When LiBaRuF₆ (P2₁/c) is calculated with r2SCAN, the volume is 14 Å³/atom. When TiSn2O4 (C2/m) is calculated with r²SCAN+rVV10, the energy of formation is -2.2 eV/atom. When Fe₄Pt₃O₁₂ (P6₃/mmc) is calculated with r²SCAN+U, the net moment is 0.0 μB/atom. We ran r2SCAN on CaIn₂O₂ (Cm) and found that its density is 5.97 g/cm³, its energy above competing phases is 42 meV/atom, its cohesive energy is 4.39 eV/atom and its states at Fermi level is 0.13 per eV per atom. When CuMg₄Ni₃O₈ (C2/m) (start: HSE06) is calculated with spin-polarised G0W0 from HSE06 (with r²SCAN+U's spin-orbit coupling added), the band gap by G0W0 from HSE06 with spin-orbit coupling is 4.61 eV, the splitting of the conduction edge between the spins by G0W0 from HSE06 with spin-orbit coupling is 0.95 eV and the margin from the conduction edge up to the lowest empty d level by G0W0 from HSE06 with spin-orbit coupling is 0.00 eV. When Cu₅RuO₄ (P1̄) is calculated with r2SCAN, the density is 7.14 g/cm³, the energy above competing phases is 69 meV/atom, the cohesive energy is 4.31 eV/atom and the states at Fermi level is 0.21 per eV per atom. We ran r²SCAN+rVV10 on iron diindium tetraselenide (I4̄2m) and found that its density is 5.25 g/cm³ and its cohesive energy is 3.58 eV/atom. When Ti₃FeCo₂N (Fd3̄m) is calculated with r2SCAN, the largest atomic moment is 2.75 μB, the magnetisation is 0.59 T, the size of the spin polarisation at Fermi level is 18 % and the lead of parallel spins over the best other order is 149 meV per magnetic atom. When MnFe₅ (F4̄3m) (double counting: fixed, bands: r2scan, kelvin: 600) is calculated with r²SCAN+DMFT at 600 K with a fixed double counting, paramagnetic, the paramagnet's gap by DMFT is 0.0 eV, the paramagnet's largest lasting local moment along one axis by DMFT is 3.26 μB and the largest instantaneous local moment along one axis by DMFT is 3.51 μB. When GeBPO5 (P212121) is calculated with r²SCAN+rVV10, the volume is 13 Å³/atom. When Ir₄Si₃ (I4̄3d) is calculated with r2SCAN, the density is 14.05 g/cm³, the energy above competing phases is 570 meV/atom, the cohesive energy is 6.20 eV/atom and the states at Fermi level is 0.31 per eV per atom. When Zn2O(CN2) (P-4m2) is calculated with PET-MAD, harmonic, on a structure that the potential relaxed and DFT didn't, the lowest optical phonon at Γ (negative if imaginary) by a learned potential is 113 cm⁻¹, the highest phonon at Γ without the LO shift by a learned potential is 2140 cm⁻¹, the lowest phonon among the waves that double the cell (negative if imaginary) by a learned potential is 27 cm⁻¹, the most imaginary phonon (negative, or 0 if there is none) by a learned potential is 0 cm⁻¹, the top of the phonon spectrum by a learned potential is 2229 cm⁻¹ and the mean phonon frequency by a learned potential is 477 cm⁻¹.